DFT results

When Cr on C's site in 4H-SiC (P63mc) (4H polytype, quasi-cubic (k) C site, charge +1, 3 unpaired electrons, Cr relaxed off the site, like an interstitial beside a vacancy, no free-carrier scattering, averaged over directions) is calculated with PBEsol (partly with r2SCAN force constants) + T-matrix and Boltzmann transport (remark: the same calculation in r2SCAN missed its lab check on dopants that give free carriers; the defect's scattering is probably a little low; leaves out scattering by the defect's spin or reorientation; from a small supercell, whose images affect the defect strongly), the lattice contribution to the thermal conductivity at 300 K with 1 × 10¹⁷ defects per cm³ is 422 W/(m K), the lattice component of the thermal conductivity at 300 K with 1 × 10¹⁸ defects per cm³ is 398 W/(m K), the κ_ph (T = 300 K, n_def = 1 × 10¹⁹ cm⁻³) is 292 W/(m K) and the lattice heat conductivity for 1 × 10²⁰ defects per cubic centimetre at 300 K is 133 W/(m K).